| Crystal | Symmetry | Case | Method | D(E) averaged from about 0.4 eV below to about 0.4 eV above EF [states/eV per atom] |
|---|---|---|---|---|
| Ca2CuGe2 | C2/m | Ta substituting for Ca (11-fold site), 1 in 12 | r2SCAN+D3(BJ)-ATM | 0.290 |